First-principles data

Zn₆SeTe₅ [R3, no. 146] was studied in vdW-DF3-opt2, where its directionally averaged hole effective mass (harmonic mean) equals 0.212 m_e.

SrAg₂S₂ [I4₁/amd, no. 141] was studied in DFT (r2SCAN), where its directionally averaged hole effective mass (harmonic mean) equals 0.509 m_e.

Within DFT (r2SCAN), TlZnInI₂Br₄ [C2, no. 5] is found to have a directionally averaged hole effective mass (harmonic mean) of 0.803 m_e.

ordered Sr₀.₅Ca₀.₅WO₄ [I4̄, no. 82] was studied in DFT-PBEsol (remark: doubtful), where its directionally averaged hole effective mass (harmonic mean) equals 2.245 m_e.

Within PBEsol+D3(BJ), MgSnN2 [I-42d] is found to have a directionally averaged hole effective mass (harmonic mean) of 0.348 m_e.

La₂YScO₆ [R3, no. 146] was studied in SG4, where its directionally averaged hole effective mass (harmonic mean) equals 1.550 m_e.

Tl₆AsPO₈ [P3, no. 143] was studied in DFT-PBEsol, where its directionally averaged hole effective mass (harmonic mean) equals 1.315 m_e, its Voigt–Reuss–Hill shear modulus equals 8.51 GPa, its E_VRH equals 20.06 GPa, its highest Γ-point phonon frequency of the simulation cell equals 976.0 cm^-1, its energy of mixing ΔE_mix (reference states: Tl₃PO₄ and Tl₃AsO₄, both in space group P63) equals 0.068 meV atom⁻¹ and its Poisson's ratio (Voigt–Reuss–Hill average) equals 0.178.

AlGaSSe2 [R3m] was studied in rVV10 (remark: doubtful), where its directionally averaged hole effective mass (harmonic mean) equals 0.442 m_e.

Sr₂PbO₄ [I4/mmm, no. 139] was studied in MVS, where its directionally averaged hole effective mass (harmonic mean) equals 1.470 m_e.

Li2HfBr6 [P-31m] was studied in MGGAC (remark: doubtful), where its directionally averaged hole effective mass (harmonic mean) equals 1.557 m_e.

Within DFT-PBEsol, Fr₂Se₃ [Cmc2₁, no. 36] is found to have a directionally averaged hole effective mass (harmonic mean) of 1.811 m_e, a Voigt–Reuss–Hill shear modulus of 6.34 GPa, an E_VRH of 16.04 GPa, a Poisson's ratio (Voigt–Reuss–Hill average) of 0.265, a vL (polycrystal) of 1.812 km/s and a polycrystalline transverse sound velocity of 1.025 km/s.

Within DFT (r2SCAN), Ge2Sn2TeSSe2 [Cm] (remark: doubtful: the gap is so narrow that the bands may be inverted) is found to have a directionally averaged hole effective mass (harmonic mean) of 0.164 m_e.

CdHg2ZnTe4 [Amm2] was studied in DFT (r2SCAN), where its directionally averaged hole effective mass (harmonic mean) equals 0.080 m_e, its highest Γ-point phonon frequency of the simulation cell equals 160.8 cm^-1 and its energy of mixing ΔE_mix (reference states: Cd₃ZnTe₄ and Hg₃ZnTe₄, both in space group Amm2) equals 1.608 meV atom⁻¹.

BiAs₂PS₆ [Pm, no. 6] was studied in r2SCAN+D3(BJ) (remark: doubtful: two programs disagree under rVV10), where its directionally averaged hole effective mass (harmonic mean) equals 1.415 m_e.

Within DFT (r2SCAN), PbWO₄ [Cmcm, no. 63] is found to have a directionally averaged hole effective mass (harmonic mean) of 0.888 m_e.

Within DFT-PBEsol, CaGeAs₂O₈ [C2/m, no. 12] (remark: doubtful) is found to have a directionally averaged hole effective mass (harmonic mean) of 1.911 m_e.

Within rev-vdW-DF2, LiGaSeS [I212121] is found to have a directionally averaged hole effective mass (harmonic mean) of 0.521 m_e, a highest Γ-point phonon frequency of the simulation cell of 372.6 cm^-1 and an energy of mixing ΔE_mix (reference states: LiGaS₂ and LiGaSe₂, both in space group I4̄2d) of 4.474 meV atom⁻¹.

Cd2PCl2 [C2/m] was studied in WC (remark: doubtful), where its directionally averaged hole effective mass (harmonic mean) equals 0.945 m_e.

Within DFT (r2SCAN), perovskite YGaO₃ [Pnma, no. 62] is found to have a directionally averaged hole effective mass (harmonic mean) of 1.214 m_e.

SnSi5 [Cmc21] was studied in DFT (r2SCAN), where its directionally averaged hole effective mass (harmonic mean) equals 0.290 m_e, its Voigt–Reuss–Hill shear modulus equals 44.48 GPa, its E_VRH equals 110.9 GPa, its Poisson's ratio (Voigt–Reuss–Hill average) equals 0.246 and its calculated Vickers hardness (empirical relation) equals 6.717 GPa.

B₃Al₄P₃As₄ [R3m, no. 160] was studied in r2SCAN+rVV10, where its directionally averaged hole effective mass (harmonic mean) equals 0.312 m_e.

AgTl2GaF6 [P-3m1] was studied in DFT-PBEsol (remark: doubtful), where its directionally averaged hole effective mass (harmonic mean) equals 8.655 m_e.

KCaI2Br [P1] was studied in DFT-PBEsol (remark: doubtful), where its directionally averaged hole effective mass (harmonic mean) equals 1.314 m_e.

Within DFT (LDA), BeCa₂O₃ [Imm2, no. 44] (remark: doubtful) is found to have a directionally averaged hole effective mass (harmonic mean) of 5.218 m_e.